DFT results

[transition-state theory on rev-vdW-DF2//r²SCAN+rVV10] amorphous HfO2 with 6.7 OH per nm², carrying the product of O-H* + MoO2Br2 → O-MoO2Br* + HBr, reaction MoO2Br* + H2 → MoHOBr(OH)*, 1.19 nm² cell, gas at 10 Pa (remark: not checked against measurements; one patch of a glass that a learned potential made; with estimated vibrations): log k (base 10, k in s⁻¹) for the surface reaction from the adsorbed state at 250 °C = -3.5